Calculated properties

1. monoclinic hafnia (space group P21/c, monoclinic), Hf-site Nb neighboring Hf-site Sc, charge 0: r2SCAN (remark: such values missed their lab check) initial-state O 1s binding-energy shift from the perfect crystal (one atom 0.6 Å from the defect's centre) 0.68 eV, initial-state O 1s binding-energy shift from the perfect crystal (one atom 2.3 Å from the defect's centre) 0.37 eV, initial-state O 1s binding-energy shift from the perfect crystal (one atom 2.4 Å from the defect's centre, the lower in value of 2 sorts there) -0.23 eV, initial-state O 1s binding-energy shift from the perfect crystal (one atom 2.4 Å from the defect's centre, the higher in value of 2 sorts there) 0.52 eV, initial-state O 1s binding-energy shift from the perfect crystal (one atom 2.8 Å from the defect's centre) -0.29 eV, initial-state O 1s binding-energy shift from the perfect crystal (mean over 2 atoms 2.9 Å from the defect's centre) -0.17 eV
2. alpha-aluminum oxide (space group R-3c, rhombohedral), Al-site Hf neighboring the O vacancy, charge -3: r2SCAN (remark: such values missed their lab check) initial-state O 1s binding-energy shift from the perfect crystal (one atom 2.3 Å from the defect's centre) -1.87 eV, initial-state O 1s binding-energy shift from the perfect crystal (one atom 2.4 Å from the defect's centre, the lower in value of 2 sorts there) -2.12 eV, initial-state O 1s binding-energy shift from the perfect crystal (one atom 2.4 Å from the defect's centre, the higher in value of 2 sorts there) -1.89 eV, initial-state O 1s binding-energy shift from the perfect crystal (one atom 2.5 Å from the defect's centre) -1.67 eV, initial-state O 1s binding-energy shift from the perfect crystal (one atom 3.0 Å from the defect's centre) -1.68 eV, initial-state O 1s binding-energy shift from the perfect crystal (one atom 3.1 Å from the defect's centre) -1.63 eV
3. β-gallium(III) oxide (space group C2/m, monoclinic), Ga-site Be neighboring Ga-site Zr, charge 0, on the Ga site with 4 O at 1.84 to 1.87 Å and the Ga site with 6 O at 1.94 to 2.08 Å: r2SCAN (remark: such values missed their lab check) initial-state O 1s binding-energy shift from the perfect crystal (one atom 1.0 Å from the defect's centre) -0.23 eV, initial-state O 1s binding-energy shift from the perfect crystal (one atom 1.9 Å from the defect's centre) -0.35 eV, initial-state O 1s binding-energy shift from the perfect crystal (mean over 2 atoms 2.5 Å from the defect's centre) 0.28 eV, initial-state O 1s binding-energy shift from the perfect crystal (one atom 2.8 Å from the defect's centre) -0.65 eV, initial-state O 1s binding-energy shift from the perfect crystal (one atom 2.9 Å from the defect's centre) -0.64 eV, initial-state O 1s binding-energy shift from the perfect crystal (one atom 3.1 Å from the defect's centre) 0.07 eV